DFT results

P6_3/mmc Tc(0001) on I4/mmm WSi2(001); r²SCAN+rVV10; work of separation per unit area 4.73 J/m²; shortest interfacial contact distance 2.34 Å; contact potential difference Φ(Tc) − Φ(WSi2) 0.23 eV
F-43m GaP(110) on Fd-3m Si(110); r²SCAN+rVV10 with HSE06 band edges; valence band offset ΔEv (positive if lower in Si) -0.39 eV; conduction band offset ΔEc (positive if lower in Si) 0.71 eV [measured: the interface of Si with GaP: valence band offset = 0.8 eV (Si's edge is the higher, photoemission), conduction band offset = 0.33 eV (in size, (110) face, amorphous or crystalline Si on GaP(110), photoemission)]
Ta2Si/Si(100) contact, with interfacial S; r2SCAN meta-GGA; specific interfacial energy 1.28 J/m²
Na(110) on TiO2(001) (brookite structure); r²SCAN+rVV10 (remark: this method failed its lab check); interface separation energy 1.13 J/m²; W_adh (upper limit 2 × metal surface energy) 0.53 J/m²; Young–Dupré contact angle 0 degrees
monolayer GaS on a Pd(100) electrode; r²SCAN+rVV10; ideal work of separation (unrelaxed) 1.316 J/m²; interfacial spacing 2.117 Å; contact work function 5.162 eV; change in vacuum level upon adsorption of the 2D material -0.471 eV
Im-3m Ta(110) on R3c LiNbO3(11-20); r²SCAN+rVV10 (remark: this method failed a lab check: work of separation); work of separation per unit area 2.77 J/m²
Ba0.5Pb0.5TiO3/AgNbO3 heterojunction on a (001) AgNbO3 substrate; a dielectric-dependent hybrid with spin–orbit coupling (remark: this method failed a lab check: barrier for electrons); conduction band offset ΔEc (positive if lower in Ba0.5Pb0.5TiO3) -0.403 eV
WSeS/ZrSe3 vdW heterojunction; r²SCAN+rVV10 with HSE06 band edges (remark: this method failed a lab check: barrier for holes); valence band offset ΔEv (positive if lower in WSeS) 0.103 eV